When MnCuGa (10-10) (space group P-62m) (8.1 Å thick) is calculated with r²SCAN, the magnetic moment per atom is 1.3 μ_B/atom.
We ran HSE06 on NiCu (0 0 1) (space group I41/amd) (8.7 Å thick) and found that its magnetic moment per atom is 0.4 μ_B/atom.
We ran PBEsol on PdNi4 (0 0 1) (space group C2/m) (15.9 Å thick) and found that its magnetic moment per atom is 0.6 μ_B/atom.
We ran PBEsol on Nb2TiVS6O2 (space group C2/m) and found that its magnetic moment per atom is 0.1 μ_B/atom.
When UTi2O6 (1 1 0) (space group C2/m) (6.8 Å thick) is calculated with r²SCAN, the magnetic moment per atom is 0.2 μ_B/atom.
When FeCoB2 (space group Pmc21) is calculated with r²SCAN, the magnetic moment per atom is 0.3 μ_B/atom.
We ran HSE06 on PtPd3Ni4 (space group I4/mmm) and found that its magnetic moment per atom is 0.7 μ_B/atom.
When a two-dimensional crystal of CuC4N2H4Cl2 (space group C2/m) (N = 3 layers) is calculated with LDA, the magnetic moment per atom is 0.1 μ_B/atom.